formula; system; theory; remark; stable charge with the Fermi level at the VBM of 4H-SiC [e]; stable charge with the Fermi level at the CBM of 4H-SiC [e]
interstitial C near the interface of SiO2 on the polar faces of 4H-SiC; 3.3 Å into the amorphous SiO2 from interface 1, the Si face, (0001), of 4H-SiC against SiO2, bonded to 1 O + 1 Si at charge +2, bonded to 1 O + 2 Si at charge -2; HISS; "one site in one model; shallow levels aren't counted; includes a wider rearrangement of the stack"; 2; -1